First-principles data

Compound & Symmetry & Case & Functional & Remark & Surface formation energy [J/m^2] & observed \\
\hline
W3Mo2 & C2/m & (110) surface, 4.2 Å film & PET-OMAD-S (machine-learned potential) & - & 3.3 & - \\
(10$\bar{1}$1) hexagonal Ni$_6$MoSi$_6$ surface & P6/mmm, #191 & 11.0-Å-thick slab & LDA & doubtful: it includes the strain energy of another functional's geometry & 2.3 & - \\
(100) tetragonal tin antimonide surface & I$\bar{4}$m2, #119 & 15.1-Å-thick slab & PET-OMat-S (machine-learned potential) & - & 0.3 & - \\
(10$\bar{1}$0) trigonal Zn$_3$Si$_2$GeN$_6$ surface & P31m, #157 & 9.4-Å-thick slab & LDA & doubtful: it includes the strain energy of another functional's geometry & 1.4 & - \\
(10$\bar{1}$1) rhombohedral tin triphosphide surface & R$\bar{3}$m, #166 & 16.3-Å-thick slab & PBEsol & - & 0.4 & - \\
(11$\bar{2}$0) trigonal PtPdNi$_2$Si$_2$ surface & P3m1, #156 & 7.7-Å-thick slab & MACE-MPA-0 (machine-learned potential) & - & 1.4 & - \\
(010) orthorhombic Fe$_4$Ni surface & Fmmm, #69 & 4.0-Å-thick slab & EAM (force field) & - & 1.6 & - \\
(10$\bar{1}$0) hexagonal AgTiGe surface & P$\bar{6}$2m, #189 & 17.5-Å-thick slab & PET-OMat-S (machine-learned potential) & - & 1.3 & - \\
(010) monoclinic barium pernitride surface & C2/c, #15 & 8.7-Å-thick slab & r2SCAN & - & 0.7 & - \\
(010) orthorhombic CsRbAu$_2$Se$_2$ surface & Amm2, #38 & 7.2-Å-thick slab & PBE & - & 0.1 & - \\
In2NSb & R3m & (11-20) surface, 5.8 Å film & PBEsol & - & 0.4 & - \\
(001) monoclinic silver(I) carbonate surface & P2$_1$/m, #11 & 4.9-Å-thick slab & r2SCAN & - & 0.5 & - \\
TlPb & R-3m & (11-20) surface, 6.9 Å film & SevenNet-0 (machine-learned potential) & - & 0.2 & - \\
(100) orthorhombic NiIrSi$_2$ surface & Pmn2$_1$, #31 & 6.9-Å-thick slab & r²SCAN+rVV10 & doubtful: it includes the strain energy of another functional's geometry & 2.4 & - \\
(010) orthorhombic PtNiGe$_2$ surface & Pmc2$_1$, #26 & 17.9-Å-thick slab & PBEsol & - & 1.9 & - \\
ZrPtSi & Pnma & (001) surface, 15.1 Å film & rev-vdW-DF2 & doubtful: it includes the strain energy of another functional's geometry & 2.6 & - \\
(010) monoclinic copper germanium selenide surface & Cc, #9 & 17.9-Å-thick slab & PBEsol+D3(BJ) & doubtful: it includes the strain energy of another functional's geometry & 0.8 & - \\
(010) orthorhombic TiMo surface & Cmmm, #65 & 11.7-Å-thick slab & PW91 & doubtful: it includes the strain energy of another functional's geometry & 2.1 & - \\
YIr2Si2 & I4/mmm & (100) surface, 10.0 Å film & LDA & - & 2.5 & - \\
AgTlTe & Pnma & (010) surface, 9.7 Å film & PBEsol & - & 0.3 & - \\
(001) monoclinic silver diphosphide surface & P2$_1$/c, #14 & 7.1-Å-thick slab & PBEsol & - & 1.1 & - \\
(110) face-centered cubic iridium surface & - & 12.2-Å-thick slab & r2SCAN & - & 3.1 & - \\
(110) zinc-blende scandium mononitride surface & - & 8.6-Å-thick slab & PBE & doubtful: it includes the strain energy of another functional's geometry & 1.5 & - \\
VNbO4 & P21/c & (010) surface, 7.1 Å film & r²SCAN+D3(BJ) & doubtful: it includes the strain energy of another functional's geometry & 1.4 & - \\
(010) orthorhombic TaNbAsP surface & Imm2, #44 & 6.8-Å-thick slab & MACE-MPA-0 (machine-learned potential) & - & 2.1 & - \\
(001) rock-salt aluminum arsenide surface & Fm$\bar{3}$m, #225 & 13.1-Å-thick slab & r²SCAN+D4 & - & 0.6 & - \\
(110) orthorhombic Ge$_2$N$_2$O surface & Imm2, #44 & 11.8-Å-thick slab & PBE & - & 1.5 & - \\
(100) orthorhombic Ga$_2$AlAs$_2$Sb surface & Pmn2$_1$, #31 & 8.2-Å-thick slab & PBE & doubtful: it includes the strain energy of another functional's geometry & 0.5 & - \\
(001) tetragonal W$_2$Mo surface & I4/mmm, #139 & 18.9-Å-thick slab & PBEsol & - & 4.4 & - \\
(110) bcc gold surface & - & 11.5-Å-thick slab & r2SCAN & doubtful: it includes the strain energy of another functional's geometry & 0.9 & Au (Fm-3m): mean surface energy 1.4 J/m² (solid-vapor) \\
FeB4 & Pnnm & (010) surface, 5.3 Å film & LDA & doubtful & 4.3 & - \\
(010) beta-digallium triselenide surface & Cc, #9 & 18.0-Å-thick slab & r²SCAN+D3(BJ) & doubtful: it includes the strain energy of another functional's geometry & 0.5 & - \\